Calculated properties

formula, symmetry, system, theory, remark, result, observed
SrCdH4F8, F222, -, DFT-r2SCAN, -, mean atomic volume 11 A^3/atom, -
BaCa3Se4, Cmmm, -, DFT-PBEsol, -, bulk modulus B 48 GPa, -
NbSnS2Se2, P-3m1, -0.5% isotropic strain within the (0001) plane, v2-sregTM, -, D(E) averaged from about 0.2 eV below to about 0.2 eV above EF 0.363 states/eV per atom, -
LaAuZnAs2, P3m1, -, MS1, -, D(E) averaged from about 0.2 eV below to about 0.2 eV above EF 0.059 states/eV per atom, -
Zr4RuSi4, C2/m, -, PET-OMat-S (machine-learned potential), -, modulus of rigidity (Hill average) 87.08 GPa; Hill-averaged Young's modulus 219.2 GPa; νH 0.258; longitudinal wave velocity of the polycrystalline aggregate 6.577 km s⁻¹; isotropic aggregate VS 3.754 km s⁻¹; elastic Debye temperature θD 480.5 K, -
Ti2SnPtS8, P3m1, -0.8% biaxial strain in the (0001) plane, DFT-HSE06, -, calculated band-gap energy 1.0 eV, -
C14H12Br4, P-1, external pressure of 1 GPa, DFT (LDA), -, electron effective mass 1.02 m₀, -
LaCoIr, Imma, -, DFT-HSE06, -, D(E) averaged from about 0.2 eV below to about 0.2 eV above EF 0.371 states/eV per atom, -
Fe13Ni, Amm2, -1.5% isotropic strain within the (100) plane, DFT-PBEsol, doubtful, maximum first-shell Fe–neighbour separation r_max 2.446 Å; strain perpendicular to the (100) plane 0.631 %, -
C10H8N2, P2_1/c, [001] axis strained uniaxially by +3%, RS-DDH, -, calculated band-gap energy 5.8 eV, -
Sc3C2Ge, P6_3/mmc, -0.75% isotropic strain within the (11-20) plane, DFT-r2SCAN, -, mean atomic volume 15 A^3/atom, -
SnSi3O8, Immm, [100] axis strained uniaxially by -2.25%, DFT-r2SCAN, -, "mh* (harmonic average over directions) 1.388 m₀; elastic strain energy 8.198 meV/atom; σ (uniaxial, tension positive) -13.11 GPa", -
ilmenite cadmium metastannate, R-3, [1-100] axis strained uniaxially by -1.2%, DFT-HSE06, -, calculated band-gap energy 2.9 eV, "unstrained CdSnO3 (ilmenite, R-3): band gap = 3.07 eV"
RbKNaAs, P63mc, on the lattice of RbKNaSb, SOGGA, -, stiffness matrix element C44 6.99 GPa; νH 0.236; longitudinal wave velocity of the polycrystalline aggregate 2.482 km s⁻¹; isotropic aggregate VS 1.458 km s⁻¹; elastic Debye temperature θD 142.7 K, -
TaVO4, Pmc2_1, -, PBEsol+SOC, -, D(E) averaged from about 0.4 eV below to about 0.4 eV above EF 0.480 states/eV per atom; max. atomic spin moment ms 1.741 Bohr magnetons; maximum absolute site-resolved orbital moment m_orb 0.046 Bohr magnetons, -
FeRh4Si2, R-3m, -, PET-OMat-S (machine-learned potential), without LO-TO splitting, highest optical phonon frequency at Γ 310 cm^-1, -